Computed values

RPBE//r2SCAN+rVV10 gives the reaction O-H* + (O)2AlEt* → (O)3Al* + C2H6 (later ligand exchange; following O-H* + AlEt3 → O-AlEt2* + C2H6 and then O-H* + O-AlEt2* → (O)2AlEt* + C2H6; the grafted Al is bonded to one Al, two O and one OH of the surface) on α-Al<sub>2</sub>O<sub>3</sub>(0001), hydroxylated, 15.3 bridging OH groups/nm² (A = 1.37 nm² per surface cell) (remark: r2SCAN+rVV10 missed its lab check on barriers) an activation energy of 2.16 eV.

optB88-vdW//r2SCAN+rVV10 predicts that the reaction OMe* + aniline → NHPh* + MeOH on (101) surface of α-cristobalite SiO<sub>2</sub> at a coverage of 4.9 OCH<sub>3</sub> nm⁻² (A = 1.63 nm² per cell) (remark: r2SCAN+rVV10 missed its lab check on barriers) has an activation barrier from the adsorbed state of 1.98 eV and an apparent barrier (transition state vs. separated reactants) of 1.24 eV.

rev-vdW-DF2//r2SCAN+rVV10 predicts that the reaction OH* + iPrOH → OiPr* + H2O (iPrOH = isopropanol) on amorphous HfO2 with 6.7 OH per nm² (1.19 nm² cell) (remark: r2SCAN+rVV10 missed its lab check on barriers; one patch of a glass that a learned potential made) has an activation barrier from the adsorbed state of 0.50 eV and an apparent barrier (transition state vs. separated reactants) of -0.55 eV.

HSE06-D3(BJ)//r2SCAN+rVV10 predicts that the reaction PH2* → PH* + H* (decomposition of an adsorbed fragment; the group's H moves to a surface Si atom that is two bonds from its site, and its P atom bonds to a surface Ge atom that is two bonds from its site) at the two atoms of one dimer (Si-PH2 and Si-H) on otherwise bare Si<sub>0.5</sub>Ge<sub>0.5</sub>(001)-2×1 surface, biaxially strained by −2.0% to match the in-plane lattice of Si (A = 2.36 nm² per surface cell) (remark: r2SCAN+rVV10 missed its lab check on barriers; a state with two lone dangling bonds may have a lower, spin-polarized form; one random arrangement of the alloy; the reference surface relaxed to a lower form) has an activation energy of 1.07 eV and an activation energy for the back reaction of 0.82 eV.